GGA-PBEsol run on ScAl2 [Fd-3m], native Al interstitial (remark: the same calculation in r2SCAN missed its lab check on diffusion in compounds; a lower path may exist) finished: diffusion energy barrier = 0.16 eV, sum of defect formation energy and migration barrier, stoichiometric crystal at 300 °C = 3.79 eV, activation energy for migration, measured from the lowest-lying metastable configuration on the path = 0.03 eV
LAK on r2SCAN geometries run on amorphous In-Ga-Zn oxide (In:Ga:Zn = 5:1:6), Zn atom (neighbours O at 1.90, 1.93, 2.06 and 2.33 Å; H at 1.99 Å; nearest metal Zn at 2.89 Å; 1.99 Å from the defect) at interstitial H (charge 0; as H on metal; nearest metals Zn at 1.7 Å, Zn at 2.0 Å, Zn at 2.5 Å, In at 2.6 Å and Zn at 3.0 Å) (remark: a learned potential made the glass; the structure isn't a minimum in HSE06; the isotropic part lacks core polarization; this form is never the stable one in HSE06) finished: zinc-67 isotropic hyperfine constant = -21.8 MHz, principal value of A(⁶⁷Zn) with the smallest magnitude = -16.2 MHz, ⁶⁷Zn hyperfine principal value (intermediate in magnitude) = -20.5 MHz, ⁶⁷Zn hyperfine principal value (largest in magnitude) = -28.6 MHz